Calculated properties

Ba2Zn3As2O2 (I4/mmm) (+3% biaxial strain in the (100) plane, other dimensions held) was studied in PBEsol+D3, where its E_strain equals 16.58 meV atom⁻¹ and its average in-plane stress (tensile positive) equals 4.445 GPa.